Calculated properties

Crystal  Space group  Method  Magnetic anisotropy constant K [MJ/m³]  Magnetic anisotropy energy (MAE) [meV per magnetic atom]
Co2In5Y  Immm, orthorhombic  r2SCAN + SOC  0.42  0.22
CoIrCuSi  F-43m  r2SCAN + SOC  -4.41  -1.3